First-principles data

SiO2(001) [P4_12_12] on top of rhombohedral NaHoS2(10-14) was studied in r²SCAN+rVV10, where its work of separation equals 0.89 J/m², its shortest distance across equals 2.13 Å and its interface dipole equals 2.05 eV. Within r²SCAN+rVV10, cubic LuRh2(100) on top of orthorhombic TlF(100) (remark: this method failed a lab check: work of separation) is found to have a work of separation of 1.42 J/m². cubic HfO2(110) on top of C-type Lu2O3(110) was studied in r²SCAN+rVV10, where its work of separation equals 3.48 J/m², its shortest distance across equals 2.06 Å and its interface dipole equals 0.95 eV. P6/mmm TaB2(10-12) on P4/nmm CaHI(001) was studied in r²SCAN+rVV10 (remark: this method failed a lab check: work of separation), where its work of separation equals 0.58 J/m². Ni(111) bonded to Sc2Si2O7(110) (thortveitite type) was studied in r²SCAN+rVV10 (remark: this method failed a lab check: a work of adhesion's change between two substrates), where its work of separation equals 1.06 J/m², its work of adhesion (at most twice the metal's surface energy) equals 1.06 J/m² and its contact angle equals 125 degrees. Within r²SCAN+rVV10, NiAl(110) bonded to TaN-terminated Ta2N(10−11) (ε-Fe2N type) is found to have a work of separation of 2.63 J/m², a work of adhesion (at most twice the metal's surface energy) of 2.63 J/m², a contact angle of 72 degrees and a spacing of 2.01 Å. I-42d AgInSe2(110) on P-4m2 InGaAs2(112) [zincblende (110)], fit 2 was studied in r²SCAN+rVV10, where its work of separation equals 1.15 J/m², its shortest distance across equals 2.45 Å and its interface dipole equals 0.26 eV. Within r²SCAN+rVV10, W(110) bonded to Sn-terminated Ti2SnC(0001) (211 MAX type) is found to have a work of separation of 3.52 J/m², a work of adhesion (at most twice the metal's surface energy) of 3.52 J/m², a contact angle of 96 degrees and a spacing of 2.36 Å. Within r²SCAN+rVV10, Ti(0001) bonded to TiO2(101) (anatase structure) (remark: this method failed its lab check) is found to have a work of separation of 3.22 J/m², a work of adhesion (at most twice the metal's surface energy) of 3.22 J/m² and a contact angle of 70 degrees. cubic Rb2S(110) on top of cubic ZnSe(110) was studied in r²SCAN+rVV10, where its work of separation equals 0.69 J/m², its shortest distance across equals 2.26 Å and its interface dipole equals -2.53 eV. orthorhombic SiSe2(110) on top of rhombohedral AgScO2(11-20) was studied in r²SCAN+rVV10, where its work of separation equals 0.36 J/m², its shortest distance across equals 2.82 Å and its interface dipole equals -0.32 eV. Within r²SCAN+rVV10, Cd(0001) on Li3PO4(010) (lithiophosphate structure) (remark: this method failed a lab check: a work of adhesion's change between two substrates) is found to have a work of separation of 0.39 J/m², a work of adhesion (at most twice the metal's surface energy) of 0.39 J/m² and a contact angle of 98 degrees. Sr(001) bonded to TiSi-terminated Ti5Si3(10−11) (Mn5Si3 type) was studied in r²SCAN+rVV10, where its work of separation equals 1.74 J/m², its work of adhesion (at most twice the metal's surface energy) equals 0.84 J/m², its contact angle equals 0 degrees and its spacing equals 1.92 Å. Pm-3m ScAl3(110) on I4/mmm Th2N2Te(103) was studied in r²SCAN+rVV10 (remark: this method failed a lab check: work of separation), where its work of separation equals 1.28 J/m². L10 MnPt(001) on top of hexagonal WSe2(0001) was studied in r²SCAN+rVV10 (remark: this method failed a lab check: work of separation), where its work of separation equals 1.12 J/m². P4/nmm BaHCl(001) on Cmcm DyCl3(001) was studied in r²SCAN+rVV10, where its work of separation equals 0.15 J/m², its shortest distance across equals 3.18 Å and its interface dipole equals 0.28 eV. hexagonal WSe2(0001) on top of rhombohedral CuAlO2(01-12) was studied in r²SCAN+rVV10, where its work of separation equals 0.46 J/m², its shortest distance across equals 3.07 Å and its interface dipole equals -0.11 eV. Within r²SCAN+rVV10, P63/mmc Mg(0001) on Pm-3m SrTiO3(100) (remark: this method failed a lab check: work of separation) is found to have a work of separation of 1.18 J/m². Within r²SCAN+rVV10, cubic MgPd(110) on top of antifluorite Ir2P(110) is found to have a work of separation of 3.08 J/m², a shortest distance across of 2.45 Å and a contact potential of -1.04 eV. half-Heusler LiZnP(110) on top of cubic SrF2(110) was studied in r²SCAN+rVV10, where its work of separation equals 1.02 J/m², its shortest distance across equals 1.90 Å and its interface dipole equals 2.42 eV. Within r²SCAN+rVV10, R-3m KErTe2(10-14) on P42/mnm GeO2(100) is found to have a work of separation of 0.77 J/m², a shortest distance across of 2.21 Å and an interface dipole of -1.53 eV. C2/c K2PaF7(001) on P2/c YTaO4(11-1) was studied in r²SCAN+rVV10, where its work of separation equals 1.05 J/m², its shortest distance across equals 2.00 Å and its interface dipole equals -0.14 eV. Within r²SCAN+rVV10, cubic ScPt3(110) on top of hexagonal PdTe(10-10) is found to have a work of separation of 2.48 J/m², a shortest distance across of 2.78 Å and a contact potential of -0.17 eV. P63/mmc La(0001) on R3c LiNbO3(11-20) was studied in r²SCAN+rVV10 (remark: this method failed a lab check: work of separation), where its work of separation equals 2.12 J/m². hexagonal Ta4AlC3(0001) on top of wurtz-stannite Cu2MgSiS4(010) was studied in r²SCAN+rVV10 (remark: this method failed a lab check: work of separation), where its work of separation equals 1.89 J/m². Within r²SCAN+rVV10, α-Pt2Si(112) on top of cubic LaCd(110) is found to have a work of separation of 3.51 J/m², a shortest distance across of 2.94 Å and a contact potential of 2.06 eV. Within r²SCAN+rVV10, tetragonal AlInP2(112) [zincblende (110)] on top of rhombohedral TlBiTe2(10-14) is found to have a work of separation of 0.47 J/m², a shortest distance across of 2.51 Å and an interface dipole of 0.47 eV. trigonal Si3N4(10-10) on top of trigonal MgO2H2(0001) was studied in r²SCAN+rVV10, where its work of separation equals 1.50 J/m², its shortest distance across equals 1.62 Å and its interface dipole equals 3.93 eV. Within r²SCAN+rVV10, fcc Co(100) on top of rhombohedral MgCN2(01-12) (remark: this method failed a lab check: work of separation) is found to have a work of separation of 0.79 J/m². In experiments on Ni on ZrO2, the work of adhesion is 0.9 J/m² (liquid metal). Within r²SCAN+rVV10, Ni(001) on ZrO2(111) (baddeleyite structure) (remark: this method failed a lab check: a work of adhesion's change between two substrates) is found to have a work of separation of 1.65 J/m², a work of adhesion (at most twice the metal's surface energy) of 1.65 J/m² and a contact angle of 116 degrees. Within r²SCAN+rVV10, cubic YbHg(110) on top of fluorite-type NiSi2(110) is found to have a work of separation of 2.48 J/m², a shortest distance across of 2.82 Å and a contact potential of -1.47 eV. Within r²SCAN+rVV10, P4/mmm MnIr(110) on Fm-3m Co2FeAl(111) is found to have a work of separation of 4.24 J/m², a shortest distance across of 2.26 Å and a contact potential of 0.86 eV.